Calculated properties

We ran DD-PBE0 on HSE06 geometries on a hydrogen interstitial complexed with nitrogen at the oxygen position in monoclinic zirconium dioxide [P2_1/c] (charge -1, spin 1/2, on the O site with 3 Zr at a mean 2.09 Å, about C1 symmetry, nucleus: Zr with 6 O at 2.13 to 2.28 Å, 1 N at 2.17 Å and 1 H at 2.41 Å, with the most spin) (remark: this charge is never the stable one) and found that its atomic spin population (Voronoi partitioning) is 0.289 electrons.

When Fe-substituted m-phase Hf0.5Zr0.5O2 (P21/c) with a Fe cation fraction of 18.8% and a compensating O-vacancy fraction of 4.69% (no applied stress, one SQS realization with cell contents Hf13Zr13Fe6O61) is calculated with HSE06 on r²SCAN+rVV10 geometries (remark: not checked against measurements; an electronic state is unsure), the ΔE relative to the polar Pca2_1 phase is -85.8 meV per formula unit.